DFT results

According to DFT-HSE06, ZnHg3S3Te in Pmn21 has a calculated minimum direct band gap of 0.795 eV and a harmonic mean of the directional hole effective masses of 0.217 mₑ.
At the r²SCAN+D3(BJ) level, Ga3AlP2As2 in Pmm2 (at 0.5 GPa) shows a calculated minimum direct band gap of 1.728 eV.